Simulation summary

When a strontium-site vacancy in SrCuAs [P6₃/mmc] is calculated with HSE06 hybrid DFT, the transition level above valence band (0/-1) is 0.00 eV, the transition level below conduction band (0/-1) is 0.54 eV, the transition level above valence band (-1/-2) is 0.04 eV and the transition level below conduction band (-1/-2) is 0.50 eV.

We ran r2SCAN+rVV10 with HSE06 band edges on interstitial hydrogen in CaAgBi [P6₃mc] and found that its transition level above valence band (0/-1) is 0.00 eV and its transition level below conduction band (0/-1) is 0.12 eV.

When Be migration by the interstitial mechanism in BAs (zinc-blende, charge +2) is calculated with CCSD(T) embedded in RPA+ (remark: The region's orbitals weren't clearly set apart from the rest in both structures, so the two regions may not be alike; The program warned of embedding_orbital_count_uncertain; this method missed its lab check), the migration barrier (in all three dimensions) is 1.20 eV.

We ran HSE06 hybrid DFT on the AgCuAl₂Te₄(101) surface [I4̄] (outermost layer Cu, subsurface Te, from the bulk band edges) and found that its ionization potential is 5.48 eV.

We ran r2SCAN+U on the double perovskite Sr₂CrNbO₆(111) surface (outermost layer half a layer of Cr, subsurface SrO₃, from the bulk band edges) and found that its ionization potential is 4.02 eV.

We ran HSE06 hybrid DFT on a vanadium substitutional on silicon in 4H-carborundum [P6₃mc] (site 2a at 0 0 0) and found that its emission width at 300 K (hole capture at charge -1) is 0.43 eV.

We ran r2SCAN+rVV10 with HSE06 band edges on a vanadium substitutional on indium in BiInS₃ [Pnma] and found that its transition level above valence band (+2/+1) is 0.66 eV, its transition level below conduction band (+2/+1) is 1.51 eV, its transition level above valence band (+1/0) is 0.80 eV, its transition level below conduction band (+1/0) is 1.37 eV, its transition level above valence band (0/-1) is 1.64 eV and its transition level below conduction band (0/-1) is 0.53 eV.

We ran r2SCAN with HSE06 band edges on S on N's site in Hf3O3N2 [Cm] (site 2a at 0.62 0 0.69) and found that its unpaired electrons (charge +1) is 0.00 and its unpaired electrons (charge -2) is 1.

We ran r2SCAN meta-GGA on the Sc₆MoO₁₂(101̄1) surface [R3̄] (outermost layer 2 O, subsurface Sc) and found that its filled surface states above valence top is 0.59 eV and its tensile surface stress averaged over directions is -2.2 N/m.

When the (110) surface of MgIn3 [Pm-3m] (ending in half a plane of MgIn over 2 In) is calculated with r2SCAN meta-GGA, the tensile surface stress averaged over directions is 0.5 N/m.

We ran r2SCAN meta-GGA on the (10-11) surface of La3RhO6 [R-3] (ending in half a plane of Rh over 2 O) and found that its work function is 4.52 eV.

We ran r2SCAN meta-GGA on SrFeTeO6 [C2] and found that its energy above hull is 0.0 meV/atom, its cohesive energy is 4.66 eV/atom, its density is 4.96 g/cm³ and its formation energy with spin-orbit coupling is -1.790 eV/atom.